DFT results

According to rVV10, C26H12Br4GaS14 [#11] (ε_biax = +1.6% in the (001) plane, all other strains zero) has a D(E) averaged from about 0.4 eV below to about 0.4 eV above EF of 0.058 states/eV per atom, an elastic strain energy of 0.650 meV/atom and a ⟨σ∥⟩ (tension positive) of 0.358 GPa. According to HSE, Cs2NiTeO6 [#164] (under 16 GPa pressure) has a change in cell volume of -23.56 %. At the r²SCAN level, the hafnium niobium aluminum carbide HfNb2AlC2 [#194] shows an enthalpy of formation of -0.82 eV/atom. At the LAK level, YInOTe2 [P4/nmm] (on the lattice of YInOSe2) shows a D(E) averaged from about 0.2 eV below to about 0.2 eV above EF of 0.181 states/eV per atom. At the GGA-PBEsol level, hexagonal Gd2O3 [P-3m1] shows a maximum atom-resolved spin moment of 6.778 μ_B and an energy relative to the C2/m phase of 6.71 meV/atom. According to GGA-PBEsol, Sc7BiO4Se8 [#107] has a calculated VBM–CBM gap of 0.00 eV. At the r²SCAN level, the Y-Lu-Bi compound YLuBi2 [#123] (at the lattice parameters of YUBi2) shows a D(E) averaged from about 0.2 eV below to about 0.2 eV above EF of 0.096 states/eV per atom. At the HSE level, Rb2SbSeCl5 [#107] (+2.25% shear deformation between [110] and [001]) shows a nearest-neighbor distance averaged over all atoms of 2.710 Å, a minimum distance from Cl to its nearest neighbors of 2.454 Å and a longest Cl bond length in the first coordination shell of 2.458 Å. According to GGA-PBEsol, the magnesium mercury zinc sulfide Mg2Hg2Zn3S7 [#8] has an atomic volume of 21.8 Å³/atom. According to MS-PBEl, the tin mercury selenide SnHg3Se4 [#121] (under uniaxial strain of +2% in the [100] direction) has a calculated VBM–CBM gap of 0.27 eV. At the PET-OMat-S (machine-learned potential) level, the Au-Ag-Zn-In compound AuAgZn2In2 [#156] shows an atomic volume of 21.1 Å³/atom. According to PET-OMat-S (machine-learned potential), HgSiSe [#11] (remark: doubtful: it relaxed to a cell whose proportions differ from the given one's by over 8%; without LO-TO splitting) has a highest optical phonon frequency at Γ of 263 1/cm. At the MACE-MPA-0 (machine-learned potential) level, CoGaGe [Pnma] shows an atomic volume of 14.8 Å³/atom. At the GW (G0W0 from r2SCAN) level, C8H7NO2 [#4] (under 1 GPa pressure) shows a calculated lowest direct band-gap energy E_dir of 4.596 eV. According to evGW@r2SCAN, GaAl4B3N8 [P3m1] has a calculated lowest direct band-gap energy E_dir of 3.249 eV. At the DFT-LDA level, NaLiGe2Cl6 [R3] shows a harmonic average of the effective mass of holes over crystal directions of 0.862 m_e. At the DSH level, C18H8O4 [P21/c] shows a calculated VBM–CBM gap of 4.51 eV. According to r2SCAN+D3(BJ), the strontium indium oxide SrIn2O4 [#139] has a stiffness matrix element C13 of 89.24 GPa, a stiffness matrix element C33 of 325.4 GPa, a stiffness matrix element C44 of 37.64 GPa, a Poisson's ratio (Hill) of 0.312, a speed of sound (longitudinal, polycrystalline) of 5.622 km/s and a polycrystalline transverse sound velocity of 2.938 km/s. At the MACE-MPA-0 (machine-learned potential) level, Ba2YTaO6 [P4/mmm] shows a wavenumber of the lowest-lying optical phonon at the Brillouin zone centre (negative if imaginary) of -232.5 1/cm. At the HSE level, the barium strontium magnesium telluride BaSr2MgTe4 [#65] (P2/m atomic arrangement with 62% mixed pairs) shows an atomic volume of 35.9 Å³/atom. According to PET-OMat-S (machine-learned potential), the strontium iron tantalum oxide Sr2FeTaO6 [#123] has a wavenumber of the lowest-lying optical phonon at the Brillouin zone centre (negative if imaginary) of 70.89 1/cm. At the r²SCAN level, Ti2GaC MAX phase [P63/mmc] (+1.2% uniaxial strain along [0001]) shows a calculated VBM–CBM gap of 0.00 eV. According to DFT-LDA, RbBaCl3 [R-3] has a calculated lowest direct band-gap energy E_dir of 4.840 eV. At the GGA-PBEsol level, Mo4CrMn3 [P4/mmm] (+3% biaxial strain in the (001) plane) shows a D(E) averaged from about 0.2 eV below to about 0.2 eV above EF of 1.275 states/eV per atom, a spin polarisation in the vicinity of the Fermi level of 39.34 %, a maximum atom-resolved spin moment of 0.902 μ_B, an elastic strain energy of 22.80 meV/atom and a ⟨σ∥⟩ (tension positive) of 8.725 GPa. According to mBEEF, Hf2O [P-3m1] has a D(E) averaged from about 0.2 eV below to about 0.2 eV above EF of 0.209 states/eV per atom and an average electron speed at the Fermi level of 7.060 10⁵ m/s. At the GGA-PBEsol level, SrRu2O6 [P63/mcm] shows a stiffness matrix element C44 of 29.96 GPa, a Poisson's ratio (Hill) of 0.346, a speed of sound (longitudinal, polycrystalline) of 5.316 km/s, a polycrystalline transverse sound velocity of 2.580 km/s and a Debye temperature ΘD from the average sound velocity of 362.2 K. At the DFT-LDA level, the sodium aluminum silver chloride NaAlAg2Cl6 [#146] (under 6 GPa pressure) shows a harmonic average of the effective mass of holes over crystal directions of 2.291 m_e. According to GGA-PBEsol, K2GeBr6 [#87] has a calculated lowest direct band-gap energy E_dir of 0.987 eV. According to r2SCAN+D3(BJ), Ga3Se2S [#156] (under 3 GPa pressure) has an a-axis length of 3.645 Å, a c-axis lattice parameter of 22.69 Å, a calculated density of 5.079 g/cm3, a nearest-neighbor distance averaged over all atoms of 2.385 Å and an average nearest-neighbor distance at the 4-coordinate Ga site of 2.393 Å. At the GGA-PBEsol level, Nb3WSi2C6 [#156] (+1.5% shear deformation between [11-20] and [0001]) shows an elastic strain energy of 0.288 meV/atom and a shear stress of 0.535 GPa. At the GGA-PBEsol level, the Nb-Mo-Ni compound Nb3Mo3Ni2 [#99] shows an enthalpy of formation of 0.04 eV/atom. At the optB88-vdW level, MgTaPdAu [P4mm] shows a D(E) averaged from about 0.2 eV below to about 0.2 eV above EF of 0.616 states/eV per atom and an average electron speed at the Fermi level of 5.216 10⁵ m/s.